Computed values

We ran DFT-HSE06 on CaMn₂O₄ in Fddd and found that its calculated E_gap is 3.58 eV.
We ran DFT-r2SCAN on Pd₂₁Ge₈ in I4₁/a and found that its Pd 4d orbital occupancy per atom is 9.3, its mean energy of the filled palladium 4d states measured from the Fermi level is -3.11 eV, its Ge 4s orbital occupancy per atom is 1.4, its mean energy of the filled germanium 4s states measured from the Fermi level is -9.52 eV, its Ge 4p orbital occupancy per atom is 2.7 and its mean energy of the filled germanium 4p states measured from the Fermi level is -4.39 eV.
When YRh₃Si₇ in R3̄c is calculated with DFT-r2SCAN, the spectral reflectance R(λ) at 450 nm is 50 %, the spectral reflectance R(λ) at 550 nm is 48 %, the spectral reflectance R(λ) at 633 nm is 47 % and the spectral reflectance R(λ) at 650 nm is 48 %.
We ran DFT-r2SCAN on TaCoRuGa in F4̄3m and found that its calculated E_gap is 0.00 eV.
When Pt₂NiIn in I4/mmm is calculated with DFT-r2SCAN, the unsigned on-site spin magnetic moment (Ni, w/ SOC) is 0.82 μ_B and the net spin magnetic moment including spin–orbit interaction is 0.96 μB per formula unit.
When BaPd₂In in R3̄m is calculated with DFT-r2SCAN (remark: metallic, and in good metals electrons carry most of the heat), the Pugh's ductility index (B/G) is 2.55, the longitudinal wave velocity is 3.29 km s⁻¹, the shear-wave speed cs is 1.67 km s⁻¹, the Debye-averaged speed of sound is 1.87 km s⁻¹, the TD is 188 K and the theoretical minimum κL is 0.42 W/(m K).
When Sc₆C₂AsSe₃ in C2/m is calculated with DFT-r2SCAN, the absorption cross section per unit volume of a small sphere in water from 400 to 700 nm is 9.7 μm²/μm³ and the absorption cross section per unit volume of a small sphere in water from 700 to 1350 nm is 2.3 μm²/μm³.
We ran DFT-r2SCAN on Pd₄AuTe in Cmmm and found that its spectral reflectance R(λ) at 450 nm is 55 %, its spectral reflectance R(λ) at 550 nm is 62 %, its spectral reflectance R(λ) at 633 nm is 62 % and its spectral reflectance R(λ) at 650 nm is 62 %.
When RbNaBeBr₄ in P2₁/m is calculated with r2SCAN+rVV10, the effective mass of holes in the b direction is 0.95 m0, the hole mass mh at 11 degrees from [101] is 9.9 m0 and the hole mass mh at 8 degrees from [101̄] is 21 m0.
We ran r2SCAN shifted to the HSE06 gap on magnesium niobate (MgNb₂O₆) in P2₁/c and found that its refractive index along the b axis at 589 nm is 2.12, its refractive index (589 nm, 53° from c) is 2.20 and its principal refractive index at 589 nm (23° from a) is 2.28.
When LiAuF4 in C2/c is calculated with DFT-r2SCAN, the bulk modulus B0 is 31 GPa.
We ran DFT-r2SCAN on TbPt₄In in F4̄3m and found that its 11 component of the elastic stiffness tensor in Voigt notation is 234 GPa, its 12 component of the elastic stiffness tensor in Voigt notation is 152 GPa and its 44 component of the elastic stiffness tensor in Voigt notation is 76.8 GPa.